Computed values

compound; space group; system; functional; remark; result
monoclinic Hf0.5Zr0.5O2, space group P21/c, doped with calcium (3.12% of cation sites) and containing 1.56% compensating oxygen vacancies; -; polar-phase (001) in-plane lattice, ε∥ = +3%, this phase in its lowest-energy epitaxial orientation, single quasirandom Zr16Hf15CaO63 supercell; HSE06 on r2SCAN+rVV10 geometries; not checked against measurements; energy relative to the polar Pca21 film -120.3 meV per formula unit
PF3 on the (0001) surface of ruthenium precovered with 7.5 oxygen atoms per nm²; -; supercell area of 1.59 nm²; r2SCAN+rVV10//rev-vdW-DF2; the same calculation in rev-vdW-DF2 missed its lab check on clean surfaces; adsorption energy (negative if bound) -2.03 eV
the 180° domain wall on (21-30) in wurtzite Al0.667Y0.333N; -; an IDB* with a kink every 2½ cells, whose step moves those kinks, one random arrangement of 216 sites; r2SCAN+rVV10; -; "mean bond length of Al (inside a domain) 1.934 Å; mean bond length of Y (inside a domain) 2.242 Å; mean bond length of Al (at the wall) 1.938 Å; mean bond length of Y (at the wall) 2.246 Å"
reaction [MoO4]²⁻ + C2H6O2 ⇌ [MoO3(C2H4O2)(H2O)]²⁻ in aqueous solution; -; ligand, in any protonation state: ethylene glycol; r2SCAN-D4/SMD//B3LYP-D4 with 12 explicit outer waters; not checked against measurements, and ωB97M-V/SMD's mean absolute error on binding constants is 1.8 log units; log10 of the equilibrium constant at 25 °C -4.5
β-Si3N4; P63/m; Mn on Si's site, charge 0, spin 3/2, about Cs symmetry, nucleus: N with 2 Si at 1.75 Å and 1 Mn at 1.80 Å, 1.8 Å from the atom with the most spin; HSE; -; "principal ¹⁴N hyperfine value (smallest in size) -4.76 MHz; principal ¹⁴N hyperfine value (middle in size) -5.04 MHz; principal ¹⁴N hyperfine value (largest in size) -8.20 MHz; core-polarization part of the isotropic ¹⁴N hyperfine coupling 0.71 MHz"
gaseous CrCl; -; -; PBE0-D3(BJ); -; "Cr-Cl distance (centre to ligand) 2.191 Å; intrinsic atomic orbital charge on the central Cr 0.60 e; Bader charge on the central Cr 0.69 e"
the reaction CH3NHCH2* → CH3NHCH* + H* on Ni-terminated δ-Ni2Si(100) (axes b < a < c); -; -; rev-vdW-DF2; this method missed its lab check; activation barrier from the adsorbed reactant 0.74 eV
N on O's site in amorphous In-Ga-Zn oxide (In:Ga:Zn = 2:1:2); -; at an O site originally bonded to Zn at 1.88 Å, Ga at 2.07 Å, In at 2.16 Å, In at 2.34 Å; HSE; "a learned potential made the glass; not checked against measurements, and a related check on crystals missed; the RPA puts such levels lower in energy; one site in one model"; transition level below conduction band (+1/-1) 0.71 eV